Calculated properties

Calculations on SrRh3O6 (P-31m) with DFT-r2SCAN (remark: the magnetic order is undecided) yield a largest atom-resolved magnetic moment of 0.25 μB, a μ0M of 0.00 T, an unsigned degree of spin polarisation at EF of 0.0 % and a ferromagnetic stabilization energy relative to the lowest competing magnetic order of -1 meV per magnetic atom.
With DFT-r2SCAN, we obtain for L12 Zr3Al a bulk elastic modulus of 102 GPa.
Calculations on CsCoCl4 (No. 15) with r2SCAN+U (remark: the magnetic order is undecided) yield a largest atom-resolved magnetic moment of 2.08 μB, a μ0M of 0.13 T and a ferromagnetic stabilization energy relative to the lowest competing magnetic order of 0.0 meV per magnetic atom.
With DFT-r2SCAN, we obtain for CsRbAg2H4 (No. 82) a magnetization M of 0.00 μB per atom.
With DFT-r2SCAN, we obtain for Sr3V4O12 (No. 123) a density ρ of 4.97 g/cc, an energy relative to competing phases of 111 meV per atom, an E_coh of 5.94 eV atom⁻¹ and a DOS at EF of 0.24 per eV per atom.
Calculations on Ruddlesden-Popper Ba2ZrS4 with DFT-PBE yield a density ρ of 4.16 g/cc, an energy relative to competing phases of 1 meV per atom and an E_coh of 5.11 eV atom⁻¹.
Calculations on BeSO4 (No. 218) with G0W0 with the Bethe-Salpeter equation (from r2SCAN) yield a computed G0W0+BSE optical gap of 9.21 eV, a lowest zero-momentum exciton energy EX (G0W0/BSE) of 9.21 eV and a computed exciton binding energy included in the optical gap of 1.50 eV.
With r2SCAN+rVV10, we obtain for CaPb4Se5 (No. 87) a density ρ of 7.37 g/cc, an energy relative to competing phases of 9 meV per atom and an E_coh of 3.79 eV atom⁻¹.
With DFT-r2SCAN, we obtain for antiperovskite Lu3InN a shear modulus G of 80 GPa and a Young's modulus E of 190 GPa.
With DFT (LDA), we obtain for Sr2ZrTiO6 (No. 87) (compare: mixture) a V_LDA of 12.36 Å³/atom and an E_form calculated within the LDA of -3.587 eV atom⁻¹.
Calculations on NaBi2FeS5 (No. 66) with DFT-r2SCAN yield a magnetization M of 0.00 μB per atom.
Calculations on Mn3Rh4Bi (Im-3m) with r2SCAN+rVV10 yield a ΔEf of -0.34 eV atom⁻¹.